First-principles data

Task: estimate the DFT (r2SCAN) result for an O atom (bonded to 1 In and 2 Ga; 3.85 Å from the defect) at interstitial H (charge -1; as H on metal; nearest metals Zn at 1.6 Å, In at 2.1 Å, Zn at 2.8 Å, In at 3.0 Å and Ga at 3.3 Å) in am-InGaZnO4 (remark: not checked against measurements; a learned potential made the glass; usually not the lowest form at this charge; without the cell's charged background, about 0.2 eV higher per unit of positive charge; with the core hole its sign may differ).
Answer: initial-state O 1s binding-energy shift (relative to its element's mean in the defect-free film) 0.14 eV and initial-state O 1s binding-energy shift (relative to the same atom without the defect) 0.04 eV